| Formula | Case | Method | Remark | Result |
|---|---|---|---|---|
| adsorbate-free Cu (111) facet | Br atom (bonded to 3 Cu of the surface) of reacted SiBr4 (split into Br3Si (on Cu) and Br (on Cu)), θ = 1.14 nm⁻² | PBEsol ΔSCF on r2SCAN+rVV10 geometries | not checked against measurements; other products may be lower | core-level Br 3d5/2 binding-energy shift (relative to Br bonded to Si in gaseous SiBr4, after adding the adsorbate-free surface's work function) -2.80 eV |
| hydroxylated bixbyite In2O3(111), with 3.4 bridging OH per nm², after replacing 2.3 OH per nm² by Br | cell area 1.78 nm² | r2SCAN+rVV10 | - | highest occupied level of the slab's upper half (relative to vacuum) -7.06 eV; lowest unoccupied level of the slab's upper half (relative to vacuum) -5.16 eV |